First-principles data

An O atom (bonded to 3 In; 2.03 Å from the defect) at interstitial H (charge -1; as a hydroxyl; nearest metals In at 2.5 Å, In at 2.5 Å, In at 2.6 Å, In at 2.9 Å and In at 2.9 Å) in amorphous In-Zn oxide (In:Zn = 5:1) was studied in r²SCAN (remark: such values missed their lab check; a learned potential made the glass; the structure isn't a minimum in HSE06; it may ionize in a larger cell; metals trap two of the electrons, and in HSE06 such forms are almost never as stable as charge +1; includes a lasting rearrangement of the glass), where its electric quadrupole coupling constant C_Q of the O-17 nucleus equals 5.26 MHz and its asymmetry parameter η of the electric field gradient tensor equals 0.14.
the aqueous Si(SiH3)3–Cl + F⁻ reaction (Si–Cl scission, cluster model of Si after halogen etching) (1 additional explicit water molecule(s), etchant 1 mol/L, associative pathway) was studied in r²SCAN-D4/SMD//B3LYP-D4 (remark: this method missed its lab check; no saddle was found, so a constrained structure stands in for it; with so few waters the separated reactants lie too high, so the etchant seems too reactive), where its ΔG of TS1 for Si-F bond formation at 25 °C with respect to the separate reactants equals 21.5 kJ mol⁻¹ and its ΔG‡(TS2) with respect to the separated reactants for Si–Cl bond scission at 25 °C equals -60.5 kJ mol⁻¹.
Within LAK on r²SCAN geometries, an O atom (bonded to 3 Ga; to 1 In and 2 Ga without the defect; 2.57 Å from the defect) at interstitial H (charge -1; as a hydroxyl; nearest metals Ga at 2.3 Å, Ga at 2.5 Å, Ga at 2.6 Å, Ga at 2.7 Å and Ga at 2.7 Å) in In-Ga-O in the amorphous phase (In:Ga at. ratio 1:5) (remark: such values missed their lab check; a learned potential made the glass; metals trap two of the electrons, and in HSE06 such forms are almost never as stable as charge +1; includes a lasting rearrangement of the glass) is found to have an electric quadrupole coupling constant C_Q of the O-17 nucleus of -4.19 MHz.
Within r²SCAN, N on O's site next to a vacancy of O in monoclinic HfO2 (P21/c) (on the O site with 3 Hf neighbours at a mean 2.08 Å and the O site with 3 Hf neighbours at a mean 2.08 Å, net spin 1 μB at charge +2 and 0 μB at charge +1, in a metastable form at charge +1) (remark: one charge is never the lowest (negative U); such energies were too low in their lab check) is found to have a vertical photoluminescence energy for electron capture at charge +2 of 2.33 eV and a vertical absorption energy for exciting an electron from the defect at charge +1 to the conduction band of 4.51 eV.
Within HISS, the (Ga_Zn + O_i) complex in InGaZnO4 (#10) (cation-ordered cell, M = 0 μB at charge +1, M = 1 μB at charge 0, metastable structure in charge state +1) (remark: a lower electronic state was found; one charge is never the lowest (negative U); the pair isn't bound at some charges; one vibration describes it poorly; such barriers missed their lab check, and real ones can be far lower) is found to have a hole capture barrier E_b (classical, CCD, initial charge state q = 0) of 0.07 eV.
Within PBEsol ΔSCF on r²SCAN+rVV10 geometries, a surface Rh atom (bonded to 9 Rh, and to C of the adsorbate; 0.1 Å above the adsorbate-free surface's top heavy atom; one of 3 alike) beside the adsorbed product of the step NMe2* → NMe* + CH3* (earlier: NMe2 is adsorbed alone) on bare Rh(111) (coverage 1.01 per nm²) (remark: its lab check passed, but had no case like this; the product may have lower forms) is found to have an E_B(Rh 3d5/2) (E_F = 0, calibrated to one experimental line) of 306.96 eV and a Rh 3d5/2 binding energy shift relative to the substrate peak of -0.26 eV.
Within RPBE//rev-vdW-DF2, Mo(CH3)F5* → MoF5* + CH3* on Mo(111) (remark: a lower path, on which other bonds change too, may exist; only an estimate, as no saddle converged) is found to have an E_TS − E_IS, with the adsorbed reactant as initial state of 1.09 eV.
Within r²SCAN, orthorhombic MgZnO2 (Pmc2₁) doped with Si at 3.12% of the Mg sites, i.e. 6.6×10²⁰ Si per cm³ (ordered-alloy model without spin-orbit coupling, periodic arrangement of neutral dopant atoms, undoped bulk r2SCAN cell dimensions) (remark: not checked against measurements) is found to have a ratio of doped to pristine band group velocity at the Fermi level, with supercell folding corrected for of 1, a Bloch spectral weight of the unfolded band at the Fermi level E_F of 94 %, a silicon admixture in the band at the Fermi energy of 0.5 % and a fraction of the band on the replaced host atom prior to doping, at the Fermi surface of 0.3 %.
The etch step (*N)SiF3 + COF2(g) → *N(COF) + SiF4(g) (COF2 breaking the last Si-N back bond; once the site has reacted with 2 HF) on β-Si3N4(0001) slab covered with 6.0 F/nm² and 6.0 NH/nm² (supercell cross-section 1.50 nm²) was studied in HSE06-D3(BJ)//r²SCAN+rVV10 (remark: one edge is a state of the slab's back), where its calculated electronic gap of the starting thin slab model, counting surface states equals 4.99 eV, its HOMO level of the slab before the etch step (E_vac = 0) equals -7.04 eV, its slab LUMO energy vs. vacuum before the reaction step equals -2.06 eV, its calculated transition-state bandgap of the thin slab with surface states equals 4.99 eV, its calculated thin-slab band gap including surface states after the reaction step and removal of any gaseous product equals 5.00 eV and its highest occupied energy level of the slab relative to vacuum after the reaction step and removal of any gaseous product equals -7.17 eV.
Within rev-vdW-DF2//r²SCAN+rVV10, SiH2I2 adsorbed on low-cristobalite SiO2(101) with a surface F density of 4.9 nm⁻² (adsorbed as the whole molecule, 0.61 per square nanometre) (remark: not checked against measurements) is found to have an adsorption energy E_ads (negative = exothermic) of -0.39 eV.
Within HISS, the point defect O_i in hexagonal La2O3 (spin magnetic moments of 0 and 1 μB in charge states +2 and +1, respectively, metastable in charge state +1) (remark: one charge is never the lowest (negative U)) is found to have an offset ΔQ of the potential energy curve minima for charge states +2 and +1 of 5.91 amu^½ Å and a largest shift in atomic position between the relaxed +2 and +1 charge states of 0.67 Å.
Within GGA-PBEsol, zinc blende AlN with Zn on 4.17% of the cation sites and Sn on 4.17% of the cation sites (stress-free, one quasi-random Al44Zn2Sn2N48 cell) (remark: not checked against measurements) is found to have a lattice parameter a of 4.407 Å.
Within r²SCAN+rVV10, SiHCl3 on an initially clean (10-10) surface of GaN (adsorbed as the whole molecule, 1.01 per square nanometre) (remark: at best metastable, as a reacted form is lower in r2SCAN+rVV10) is found to have an adsorbate charge state from Bader charge analysis (net charge, electron gain negative) of 0.03 e and a shift in the local vacuum level above the surface upon adsorption of -0.55 eV.
Within r²SCAN+rVV10, the reaction Ge-H* + SiH(NMe2)3 → Ge-SiH(NMe2)2* + HNMe2 (ligand exchange on a hydrogen-ended surface) on H-covered Ge(100)-(2×1) at 1 ML (one H per dimer atom) (periodic surface cell, 1.28 nm²) (remark: not checked against measurements) is found to have an activation barrier from the adsorbed state of 0.76 eV, a ΔE‡ measured from the infinitely separated reactants of 0.19 eV and an energy barrier of the reverse surface reaction, from adsorbed products of 0.19 eV.
gaseous Al(OiPr) (name: isopropoxoaluminium) was studied in G0W0@ωB97X-D3(BJ)//ωB97X-D3(BJ) (remark: not checked against measurements), where its E_B of occupied level 2 (numbered from the HOMO, degenerate levels grouped) equals 10.6 eV, its E_B of occupied level 3 (numbered from the HOMO, degenerate levels grouped) equals 13.1 eV, its E_B of occupied level 4 (numbered from the HOMO, degenerate levels grouped) equals 14.0 eV, its E_B of occupied level 5 (numbered from the HOMO, degenerate levels grouped) equals 14.0 eV, its E_B of occupied level 6 (numbered from the HOMO, degenerate levels grouped) equals 14.9 eV and its E_B of occupied level 7 (numbered from the HOMO, degenerate levels grouped) equals 15.8 eV.
an unsupported (101) nanosheet comprising 8 cationic layers of orthorhombic Pca21-Hf0.5Zr0.5O2 (polar direction c, Hf/Zr/Hf/Zr plane sequence, each surface loses 2 O per 37 Å² cell and gains 2 F per O lost) was studied in one-shot HSE06 on r²SCAN+rVV10 orbitals and geometries (remark: not checked against measurements; it may have no barrier to the lower form; only metastable; the k-mesh can miss a band edge), where its electron affinity χ of the positively poled surface, referenced to the bulk conduction band minimum equals 3.70 eV.